First-principles data

When the (110) facet of CdSnP₂ chalcopyrite (sites: 1) is calculated with RPA, on RPBE's structures, the ΔE_ads of CO at the RPA level is -0.16 eV.
When the (100) surface of Sc2Ti3Si4 in P21/c is calculated with RPA, on RPBE's structures, the ΔE_ads of CO at the RPA level is -1.55 eV.
When the (010) surface of Rh2CuZn3 in Cmmm is calculated with RPA, on RPBE's structures (remark: relaxed again to a volume 8% larger than its try's), the ΔE_ads of CO at the RPA level is -1.40 eV.
We ran RPA, on RPBE's structures on the (110) surface of Al2GeS in I-42d (sites: 1) and found that its ΔE_ads of CO at the RPA level is -0.30 eV.
We ran RPA, on RPBE's structures on the (311̄) facet of monoclinic Er₂Mo₂C₃ in C2/m and found that its ΔE_ads of CO at the RPA level is -1.58 eV.
When the (101̄1) facet of rhombohedral Rh₄Sb₃Te₅ in R3 is calculated with RPA, on RPBE's structures, the ΔE_ads of CO at the RPA level is -1.08 eV.
We ran RPA, on RPBE's structures on the (101̄1) facet of hexagonal ZrNiAl in P6̄2m and found that its ΔE_ads of CO at the RPA level is -2.65 eV.
We ran RPA, on RPBE's structures on the (010) facet of orthorhombic NbZn₅ in Cmmm and found that its ΔE_ads of CO at the RPA level is -0.10 eV.
We ran RPA, on RPBE's structures on the (110) facet of CsCl-type TmIr and found that its ΔE_ads of CO at the RPA level is -1.67 eV.
When the (100) facet of monoclinic CeMgRu in C2/m (sites: 2) is calculated with RPA, on RPBE's structures, the ΔE_ads of CO at the RPA level is -1.01 eV.
When the (001) surface of Hf2CoCuSn2 in P-4m2 (sites: 2) is calculated with RPA, on RPBE's structures, the ΔE_ads of CO at the RPA level is -1.20 eV.
When the (001) facet of tetragonal CaIr₂GaSi in P4/nmm is calculated with RPA, on RPBE's structures, the ΔE_ads of CO at the RPA level is -1.53 eV.
When the (0001) surface of WRu3 in P63/mmc is calculated with RPA, on RPBE's structures, the ΔE_ads of CO at the RPA level is -1.54 eV.
We ran RPA, on RPBE's structures on the (010) facet of orthorhombic Sc₂AgS in Cmcm and found that its ΔE_ads of CO at the RPA level is -0.45 eV.
When the (111) facet of fcc Co (sites: 2) is calculated with RPA, on RPBE's structures, the ΔE_ads of CO at the RPA level is -0.87 eV.
When the (101̄1) facet of rhombohedral Zr₂ZnAl₃ in R3̄m is calculated with RPA, on RPBE's structures, the ΔE_ads of CO at the RPA level is -1.99 eV.
When the (001) facet of monoclinic Hf₂CoPd in C2/m is calculated with RPA, on RPBE's structures, the ΔE_ads of CO at the RPA level is -2.85 eV.
When the (010) facet of orthorhombic TbIrSi in Pnma is calculated with RPA, on RPBE's structures, the ΔE_ads of CO at the RPA level is -1.81 eV.
When the (010) facet of orthorhombic Sc₂WRu₃ in Cmmm is calculated with RPA, on RPBE's structures, the ΔE_ads of CO at the RPA level is -2.04 eV.
We ran RPA, on RPBE's structures on the (110) facet of tetragonal ordered Hf₀.₅Zr₀.₅C in P4/mmm and found that its ΔE_ads of CO at the RPA level is -0.81 eV.
When the (101̄1) facet of hexagonal Hf₃Cu₄Ge₂ in P6̄2m is calculated with RPA, on RPBE's structures, the ΔE_ads of CO at the RPA level is -1.77 eV.
We ran RPA, on RPBE's structures on the (110) facet of cubic Y₄Rh₇Sb₆ in Im3̄m and found that its ΔE_ads of CO at the RPA level is -1.79 eV.
When the (010) facet of orthorhombic LaIr in Cmcm (sites: 2) is calculated with RPA, on RPBE's structures, the ΔE_ads of CO at the RPA level is -1.64 eV.
We ran RPA, on RPBE's structures on the (311̄) facet of monoclinic Th₂Mo₂C₃ in C2/m and found that its ΔE_ads of CO at the RPA level is -1.59 eV.
We ran RPA, on RPBE's structures on the (0001) facet of hexagonal Zr₂BS in P6₃/mmc and found that its ΔE_ads of CO at the RPA level is -2.79 eV.
We ran RPA, on RPBE's structures on the (112̄0) facet of trigonal YMg₂Rh₃ in P3̄m1 (sites: 2) and found that its ΔE_ads of CO at the RPA level is -1.83 eV.
When the (101̄0) facet of hexagonal Hf₅NiSb₃ in P6₃/mcm is calculated with RPA, on RPBE's structures, the ΔE_ads of CO at the RPA level is -1.52 eV.
We ran RPA, on RPBE's structures on the (111) surface of LaIr2 in Fd-3m and found that its ΔE_ads of CO at the RPA level is -2.41 eV.
We ran RPA, on RPBE's structures on the (001) surface of Ta2Nb in Fmmm and found that its ΔE_ads of CO at the RPA level is -2.59 eV.
When the (100) facet of monoclinic ordered Zr₀.₅Ti₂.₅N₂ in C2/m is calculated with RPA, on RPBE's structures, the ΔE_ads of CO at the RPA level is -3.71 eV.
When the (0001) facet of hexagonal Ti₆Si₂B in P6̄2m is calculated with RPA, on RPBE's structures, the ΔE_ads of CO at the RPA level is -3.46 eV.
When the (110) facet of orthorhombic MoRu in Cmmm is calculated with RPA, on RPBE's structures, the ΔE_ads of CO at the RPA level is -1.71 eV.